Calculated properties

SnMg<sub>2</sub>SiP<sub>4</sub> (I-4) was studied in Boltzmann equation in r2SCAN, where its wave-like tunneling fraction of the lattice thermal conductivity at 300 K from the Boltzmann transport equation with r2SCAN equals 0.51 %, its anisotropy factor κ<sub>lat</sub>(max)/κ<sub>lat</sub>(min) at T = 300 K from the BTE with the r2SCAN meta-GGA equals 1.03, its lowest directional κ<sub>L</sub> at 300 K (r2SCAN, phonon BTE) equals 16.59 W/m-K, its r2SCAN BTE mode-averaged phonon linewidth normalized by frequency at 300 K equals 0.60 % and its BTE-calculated mean phonon thermal conductivity κ<sub>ph</sub> at 300 K using the r²SCAN functional equals 16.90 W/m-K.
Al<sub>2</sub>Ge<sub>4</sub>O<sub>12</sub> (P-1) was studied in Boltzmann equation in r2SCAN+rVV10, where its wave-like tunneling fraction of the lattice thermal conductivity at 300 K from the Boltzmann transport equation with r2SCAN equals 2.31 %, its anisotropy factor κ<sub>lat</sub>(max)/κ<sub>lat</sub>(min) at T = 300 K from the BTE with the r2SCAN meta-GGA equals 5.78, its lowest directional κ<sub>L</sub> at 300 K (r2SCAN, phonon BTE) equals 3.87 W/m-K, its r2SCAN BTE mode-averaged phonon linewidth normalized by frequency at 300 K equals 1.39 %, its BTE-calculated mean phonon thermal conductivity κ<sub>ph</sub> at 300 K using the r²SCAN functional equals 14.25 W/m-K and its average lattice thermal conductivity at 300 K for a grain size of 20 nm (r2SCAN+rVV10) equals 4.71 W/m-K.
Ba3In2O6 (I4/mmm) was studied in Boltzmann equation in r2SCAN, where its wave-like tunneling fraction of the lattice thermal conductivity at 300 K from the Boltzmann transport equation with r2SCAN equals 15.31 %, its anisotropy factor κ<sub>lat</sub>(max)/κ<sub>lat</sub>(min) at T = 300 K from the BTE with the r2SCAN meta-GGA equals 1.38, its lowest directional κ<sub>L</sub> at 300 K (r2SCAN, phonon BTE) equals 1.89 W/m-K, its mean phonon Γ/ω (r2SCAN, 300 K) equals 5.6 % and its r2SCAN direction-averaged lattice thermal conductivity κ<sub>L</sub> at 300 K equals 2.37 W/m-K.
SnMg<sub>2</sub>GeAs<sub>4</sub> (I-4) was studied in Boltzmann equation in r2SCAN+rVV10, where its wave-like tunneling fraction of the lattice thermal conductivity at 300 K from the Boltzmann transport equation with r2SCAN equals 0.59 %, its anisotropy factor κ<sub>lat</sub>(max)/κ<sub>lat</sub>(min) at T = 300 K from the BTE with the r2SCAN meta-GGA equals 1.07, its lowest directional κ<sub>L</sub> at 300 K (r2SCAN, phonon BTE) equals 12.32 W/m-K, its r2SCAN BTE mode-averaged phonon linewidth normalized by frequency at 300 K equals 0.72 % and its r²SCAN+rVV10 κ<sub>l</sub>,avg at T = 300 K equals 12.6 W/m-K.
Within Boltzmann equation in r2SCAN, L-Mg<sub>2</sub>NF is found to have a wave-like tunneling fraction of the lattice thermal conductivity at 300 K from the Boltzmann transport equation with r2SCAN of 3.72 %, an anisotropy factor κ<sub>lat</sub>(max)/κ<sub>lat</sub>(min) at T = 300 K from the BTE with the r2SCAN meta-GGA of 1.45, a lowest directional κ<sub>L</sub> at 300 K (r2SCAN, phonon BTE) of 10.97 W/m-K, a r2SCAN BTE mode-averaged phonon linewidth normalized by frequency at 300 K of 1.98 %, a BTE-calculated mean phonon thermal conductivity κ<sub>ph</sub> at 300 K using the r²SCAN functional of 14.28 W/m-K and a r2SCAN orientationally averaged lattice thermal conductivity κ<sub>lat</sub> for 20 nm grains at 300 K of 5.38 W/m-K.
Within Boltzmann equation in r2SCAN, CaGa<sub>9</sub>ZrO<sub>18</sub>B (P6<sub>3</sub>/m) is found to have a wave-like tunneling fraction of the lattice thermal conductivity at 300 K from the Boltzmann transport equation with r2SCAN of 30.12 %, an anisotropy factor κ<sub>lat</sub>(max)/κ<sub>lat</sub>(min) at T = 300 K from the BTE with the r2SCAN meta-GGA of 1.43, a lowest directional κ<sub>L</sub> at 300 K (r2SCAN, phonon BTE) of 2.59 W/m-K, a mean phonon Γ/ω (r2SCAN, 300 K) of 2.8 % and a r2SCAN direction-averaged lattice thermal conductivity κ<sub>L</sub> at 300 K of 2.96 W/m-K.
CrVO4-type InPO<sub>4</sub> was studied in Boltzmann equation in r2SCAN, where its wave-like tunneling fraction of the lattice thermal conductivity at 300 K from the Boltzmann transport equation with r2SCAN equals 2.09 %, its anisotropy factor κ<sub>lat</sub>(max)/κ<sub>lat</sub>(min) at T = 300 K from the BTE with the r2SCAN meta-GGA equals 1.82, its lowest directional κ<sub>L</sub> at 300 K (r2SCAN, phonon BTE) equals 7.58 W/m-K, its r2SCAN BTE mode-averaged phonon linewidth normalized by frequency at 300 K equals 1.70 %, its BTE-calculated mean phonon thermal conductivity κ<sub>ph</sub> at 300 K using the r²SCAN functional equals 10.26 W/m-K and its r2SCAN orientationally averaged lattice thermal conductivity κ<sub>lat</sub> for 20 nm grains at 300 K equals 3.65 W/m-K.
Within Boltzmann equation in r2SCAN, europium iridium phosphide (EuIr<sub>2</sub>P<sub>2</sub>) (P3<sub>2</sub>21) is found to have a wave-like tunneling fraction of the lattice thermal conductivity at 300 K from the Boltzmann transport equation with r2SCAN of 1.67 % and a r2SCAN BTE mode-averaged phonon linewidth normalized by frequency at 300 K of 0.59 %.
Within Boltzmann equation in r2SCAN, hafnium tin oxide (Hf<sub>3</sub>SnO<sub>8</sub>) (P2) is found to have a wave-like tunneling fraction of the lattice thermal conductivity at 300 K from the Boltzmann transport equation with r2SCAN of 3.00 %, an anisotropy factor κ<sub>lat</sub>(max)/κ<sub>lat</sub>(min) at T = 300 K from the BTE with the r2SCAN meta-GGA of 1.55, a minimum over directions of the r2SCAN lattice thermal conductivity (LTC) at 300 K of 8.49 W/m-K, a r2SCAN BTE mode-averaged phonon linewidth normalized by frequency at 300 K of 1.30 % and a BTE-calculated mean phonon thermal conductivity κ<sub>ph</sub> at 300 K using the r²SCAN functional of 11.41 W/m-K.
Within Boltzmann equation in r2SCAN+rVV10, cesium neodymium manganese sulfide (CsNdMnS<sub>3</sub>) (Cmcm) is found to have a wave-like tunneling fraction of the lattice thermal conductivity at 300 K from the Boltzmann transport equation with r2SCAN of 5.19 % and a r2SCAN BTE mode-averaged phonon linewidth normalized by frequency at 300 K of 1.84 %.
Within Boltzmann equation in r2SCAN, gadolinium gold oxide (Gd<sub>3</sub>AuO<sub>6</sub>) (P-1) is found to have a wave-like tunneling fraction of the lattice thermal conductivity at 300 K from the Boltzmann transport equation with r2SCAN of 4.88 % and a mean phonon Γ/ω (r2SCAN, 300 K) of 3.3 %.
Within Boltzmann equation in r2SCAN, Y2GaP (Cmcm) is found to have a wave-like tunneling fraction of the lattice thermal conductivity at 300 K from the Boltzmann transport equation with r2SCAN of 1.31 % and a mean phonon Γ/ω (r2SCAN, 300 K) of 0.7 %.
When SiO2 (amorphous, fused quartz) is measured, the thermal conductivity is 1.38 W/(m K) (300 K). Within Boltzmann equation in r2SCAN, coesite (SiO2) (C2/c) is found to have a wave-like tunneling fraction of the lattice thermal conductivity at 300 K from the Boltzmann transport equation with r2SCAN of 7.00 %, an anisotropy factor κ<sub>lat</sub>(max)/κ<sub>lat</sub>(min) at T = 300 K from the BTE with the r2SCAN meta-GGA of 1.67, a lowest directional κ<sub>L</sub> at 300 K (r2SCAN, phonon BTE) of 6.96 W/m-K, a r2SCAN BTE mode-averaged phonon linewidth normalized by frequency at 300 K of 1.20 % and a r2SCAN direction-averaged lattice thermal conductivity κ<sub>L</sub> at 300 K of 9 W/m-K.
Within Boltzmann equation in r2SCAN+rVV10, Li<sub>2</sub>SiSe<sub>3</sub> (Cc) is found to have a wave-like tunneling fraction of the lattice thermal conductivity at 300 K from the Boltzmann transport equation with r2SCAN of 2.85 %, an anisotropy factor κ<sub>lat</sub>(max)/κ<sub>lat</sub>(min) at T = 300 K from the BTE with the r2SCAN meta-GGA of 1.35, a lowest directional κ<sub>L</sub> at 300 K (r2SCAN, phonon BTE) of 3.32 W/m-K, a r2SCAN BTE mode-averaged phonon linewidth normalized by frequency at 300 K of 1.71 % and a BTE-calculated mean phonon thermal conductivity κ<sub>ph</sub> at 300 K using the r²SCAN functional of 3.78 W/m-K.
Within Boltzmann equation in r2SCAN, GeSiO<sub>4</sub> (I-4) is found to have a wave-like tunneling fraction of the lattice thermal conductivity at 300 K from the Boltzmann transport equation with r2SCAN of 1.57 %, an anisotropy factor κ<sub>lat</sub>(max)/κ<sub>lat</sub>(min) at T = 300 K from the BTE with the r2SCAN meta-GGA of 1.53, a lowest directional κ<sub>L</sub> at 300 K (r2SCAN, phonon BTE) of 9.41 W/m-K, a r2SCAN BTE mode-averaged phonon linewidth normalized by frequency at 300 K of 1.77 % and a BTE-calculated mean phonon thermal conductivity κ<sub>ph</sub> at 300 K using the r²SCAN functional of 12.76 W/m-K.
Within Boltzmann equation in r2SCAN, LiN (Immm) is found to have a wave-like tunneling fraction of the lattice thermal conductivity at 300 K from the Boltzmann transport equation with r2SCAN of 3.67 % and a r2SCAN BTE mode-averaged phonon linewidth normalized by frequency at 300 K of 2.31 %.
strontium tin oxide (SrSn<sub>2</sub>O<sub>3</sub>) (Pnma) was studied in Boltzmann equation in r2SCAN, where its wave-like tunneling fraction of the lattice thermal conductivity at 300 K from the Boltzmann transport equation with r2SCAN equals 7.80 %, its anisotropy factor κ<sub>lat</sub>(max)/κ<sub>lat</sub>(min) at T = 300 K from the BTE with the r2SCAN meta-GGA equals 2.83, its lowest directional κ<sub>L</sub> at 300 K (r2SCAN, phonon BTE) equals 2.05 W/m-K, its r2SCAN BTE mode-averaged phonon linewidth normalized by frequency at 300 K equals 3.53 % and its BTE-calculated mean phonon thermal conductivity κ<sub>ph</sub> at 300 K using the r²SCAN functional equals 3.40 W/m-K.
Within Boltzmann equation in r2SCAN+rVV10, GeSiO<sub>3</sub> (R-3) is found to have a wave-like tunneling fraction of the lattice thermal conductivity at 300 K from the Boltzmann transport equation with r2SCAN of 1.14 % and a r2SCAN BTE mode-averaged phonon linewidth normalized by frequency at 300 K of 0.98 %.
yttrium gallium oxide (Y<sub>3</sub>GaO<sub>6</sub>) (Cmc2<sub>1</sub>) was studied in Boltzmann equation in r2SCAN, where its wave-like tunneling fraction of the lattice thermal conductivity at 300 K from the Boltzmann transport equation with r2SCAN equals 7.74 %, its anisotropy factor κ<sub>lat</sub>(max)/κ<sub>lat</sub>(min) at T = 300 K from the BTE with the r2SCAN meta-GGA equals 1.66, its lowest directional κ<sub>L</sub> at 300 K (r2SCAN, phonon BTE) equals 4.37 W/m-K, its mean phonon Γ/ω (r2SCAN, 300 K) equals 1.8 % and its BTE-calculated mean phonon thermal conductivity κ<sub>ph</sub> at 300 K using the r²SCAN functional equals 5.73 W/m-K.
Al2SiTe (I-42d) was studied in Boltzmann equation in r2SCAN, where its wave-like tunneling fraction of the lattice thermal conductivity at 300 K from the Boltzmann transport equation with r2SCAN equals 0.67 %, its anisotropy factor κ<sub>lat</sub>(max)/κ<sub>lat</sub>(min) at T = 300 K from the BTE with the r2SCAN meta-GGA equals 1.10, its lowest directional κ<sub>L</sub> at 300 K (r2SCAN, phonon BTE) equals 14.77 W/m-K, its r2SCAN BTE mode-averaged phonon linewidth normalized by frequency at 300 K equals 0.67 % and its r2SCAN direction-averaged lattice thermal conductivity κ<sub>L</sub> at 300 K equals 15.78 W/m-K.
CdSiAsP (I2<sub>1</sub>2<sub>1</sub>2<sub>1</sub>) was studied in Boltzmann equation in r2SCAN, where its wave-like tunneling fraction of the lattice thermal conductivity at 300 K from the Boltzmann transport equation with r2SCAN equals 0.79 %, its anisotropy factor κ<sub>lat</sub>(max)/κ<sub>lat</sub>(min) at T = 300 K from the BTE with the r2SCAN meta-GGA equals 1.10, its lowest directional κ<sub>L</sub> at 300 K (r2SCAN, phonon BTE) equals 8.38 W/m-K, its r2SCAN BTE mode-averaged phonon linewidth normalized by frequency at 300 K equals 1.01 % and its r2SCAN direction-averaged lattice thermal conductivity κ<sub>L</sub> at 300 K equals 8.8 W/m-K.
Ga2SnTe (I-42d) was studied in Boltzmann equation in r2SCAN+rVV10, where its wave-like tunneling fraction of the lattice thermal conductivity at 300 K from the Boltzmann transport equation with r2SCAN equals 1.63 %, its anisotropy factor κ<sub>lat</sub>(max)/κ<sub>lat</sub>(min) at T = 300 K from the BTE with the r2SCAN meta-GGA equals 1.15, its lowest directional κ<sub>L</sub> at 300 K (r2SCAN, phonon BTE) equals 8.45 W/m-K, its r2SCAN BTE mode-averaged phonon linewidth normalized by frequency at 300 K equals 1.21 % and its r²SCAN+rVV10 κ<sub>l</sub>,avg at T = 300 K equals 9.3 W/m-K.
copper zinc aluminum telluride (CuZn<sub>2</sub>AlTe<sub>4</sub>) (I-42m) was studied in Boltzmann equation in r2SCAN, where its wave-like tunneling fraction of the lattice thermal conductivity at 300 K from the Boltzmann transport equation with r2SCAN equals 0.90 %, its anisotropy factor κ<sub>lat</sub>(max)/κ<sub>lat</sub>(min) at T = 300 K from the BTE with the r2SCAN meta-GGA equals 1.01, its lowest directional κ<sub>L</sub> at 300 K (r2SCAN, phonon BTE) equals 11.22 W/m-K, its r2SCAN BTE mode-averaged phonon linewidth normalized by frequency at 300 K equals 1.04 % and its BTE-calculated mean phonon thermal conductivity κ<sub>ph</sub> at 300 K using the r²SCAN functional equals 11.26 W/m-K.
In experiments on CaSiO3 (P-1), the thermal conductivity is 4.03 W/(m K) (wollastonite, polycrystal, 298 K). Within Boltzmann equation in r2SCAN, CaSiO<sub>3</sub>-walstromite is found to have a wave-like tunneling fraction of the lattice thermal conductivity at 300 K from the Boltzmann transport equation with r2SCAN of 16.52 %, an anisotropy factor κ<sub>lat</sub>(max)/κ<sub>lat</sub>(min) at T = 300 K from the BTE with the r2SCAN meta-GGA of 1.58, a lowest directional κ<sub>L</sub> at 300 K (r2SCAN, phonon BTE) of 2.34 W/m-K, a mean phonon Γ/ω (r2SCAN, 300 K) of 2.0 % and a BTE-calculated mean phonon thermal conductivity κ<sub>ph</sub> at 300 K using the r²SCAN functional of 2.97 W/m-K.
wurtz-stannite MgCu<sub>2</sub>SiSe<sub>4</sub> was studied in Boltzmann equation in r2SCAN, where its wave-like tunneling fraction of the lattice thermal conductivity at 300 K from the Boltzmann transport equation with r2SCAN equals 3.62 %, its anisotropy factor κ<sub>lat</sub>(max)/κ<sub>lat</sub>(min) at T = 300 K from the BTE with the r2SCAN meta-GGA equals 1.20, its lowest directional κ<sub>L</sub> at 300 K (r2SCAN, phonon BTE) equals 3.10 W/m-K, its r2SCAN BTE mode-averaged phonon linewidth normalized by frequency at 300 K equals 2.32 % and its BTE-calculated mean phonon thermal conductivity κ<sub>ph</sub> at 300 K using the r²SCAN functional equals 3.51 W/m-K.
calcium nickel oxide (Ca<sub>4</sub>NiO<sub>6</sub>) (R-3c) was studied in Boltzmann equation in r2SCAN, where its wave-like tunneling fraction of the lattice thermal conductivity at 300 K from the Boltzmann transport equation with r2SCAN equals 10.78 %, its lattice thermal conductivity anisotropy κ<sub>max</sub>/κ<sub>min</sub> at 300 K (r2SCAN) equals 1.29, its minimum over directions of the r2SCAN lattice thermal conductivity (LTC) at 300 K equals 4.80 W/m-K, its mean phonon Γ/ω (r2SCAN, 300 K) equals 1.6 % and its BTE-calculated mean phonon thermal conductivity κ<sub>ph</sub> at 300 K using the r²SCAN functional equals 5.26 W/m-K.
α-AlCaF<sub>5</sub> (C2/c) was studied in Boltzmann equation in r2SCAN, where its wave-like tunneling fraction of the lattice thermal conductivity at 300 K from the Boltzmann transport equation with r2SCAN equals 12.70 %, its lattice thermal conductivity anisotropy κ<sub>max</sub>/κ<sub>min</sub> at 300 K (r2SCAN) equals 1.74, its minimum over directions of the r2SCAN lattice thermal conductivity (LTC) at 300 K equals 3.29 W/m-K, its mean phonon Γ/ω (r2SCAN, 300 K) equals 4.1 % and its BTE-calculated mean phonon thermal conductivity κ<sub>ph</sub> at 300 K using the r²SCAN functional equals 4.68 W/m-K.
monoclinic MnSb2S4 (C2/m) was studied in Boltzmann equation in r2SCAN+rVV10, where its wave-like tunneling fraction of the lattice thermal conductivity at 300 K from the Boltzmann transport equation with r2SCAN equals 14.00 % and its r2SCAN BTE mode-averaged phonon linewidth normalized by frequency at 300 K equals 4.50 %.
dysprosium tin oxide (Dy<sub>2</sub>Sn<sub>2</sub>O<sub>7</sub>) (Fd-3m) was studied in Boltzmann equation in r2SCAN, where its wave-like tunneling fraction of the lattice thermal conductivity at 300 K from the Boltzmann transport equation with r2SCAN equals 14.53 %, its anisotropy factor κ<sub>lat</sub>(max)/κ<sub>lat</sub>(min) at T = 300 K from the BTE with the r2SCAN meta-GGA equals 1.00, its lowest directional κ<sub>L</sub> at 300 K (r2SCAN, phonon BTE) equals 3.45 W/m-K, its mean phonon Γ/ω (r2SCAN, 300 K) equals 3.7 % and its r2SCAN direction-averaged lattice thermal conductivity κ<sub>L</sub> at 300 K equals 3.45 W/m-K.
stannite Cu2ZnGeS4 (I-42m) was studied in Boltzmann equation in r2SCAN, where its wave-like tunneling fraction of the lattice thermal conductivity at 300 K from the Boltzmann transport equation with r2SCAN equals 2.00 %, its anisotropy factor κ<sub>lat</sub>(max)/κ<sub>lat</sub>(min) at T = 300 K from the BTE with the r2SCAN meta-GGA equals 1.15, its lowest directional κ<sub>L</sub> at 300 K (r2SCAN, phonon BTE) equals 8.49 W/m-K, its r2SCAN BTE mode-averaged phonon linewidth normalized by frequency at 300 K equals 2.40 % and its r2SCAN direction-averaged lattice thermal conductivity κ<sub>L</sub> at 300 K equals 9.3 W/m-K.
Within Boltzmann equation in r2SCAN, mercury beryllium selenide (HgBeSe<sub>2</sub>) (I-42d) is found to have a wave-like tunneling fraction of the lattice thermal conductivity at 300 K from the Boltzmann transport equation with r2SCAN of 8.29 %, an anisotropy factor κ<sub>lat</sub>(max)/κ<sub>lat</sub>(min) at T = 300 K from the BTE with the r2SCAN meta-GGA of 1.13, a lowest directional κ<sub>L</sub> at 300 K (r2SCAN, phonon BTE) of 1.40 W/m-K, a r2SCAN BTE mode-averaged phonon linewidth normalized by frequency at 300 K of 3.19 %, a BTE-calculated mean phonon thermal conductivity κ<sub>ph</sub> at 300 K using the r²SCAN functional of 1.51 W/m-K and a r2SCAN orientationally averaged lattice thermal conductivity κ<sub>lat</sub> for 20 nm grains at 300 K of 0.654 W/m-K.
Within Boltzmann equation in r2SCAN, InHgPSe (R3m) is found to have a wave-like tunneling fraction of the lattice thermal conductivity at 300 K from the Boltzmann transport equation with r2SCAN of 3.00 %, an anisotropy factor κ<sub>lat</sub>(max)/κ<sub>lat</sub>(min) at T = 300 K from the BTE with the r2SCAN meta-GGA of 1.90, a lowest directional κ<sub>L</sub> at 300 K (r2SCAN, phonon BTE) of 1.31 W/m-K, a r2SCAN BTE mode-averaged phonon linewidth normalized by frequency at 300 K of 4.30 % and a r2SCAN direction-averaged lattice thermal conductivity κ<sub>L</sub> at 300 K of 2.1 W/m-K.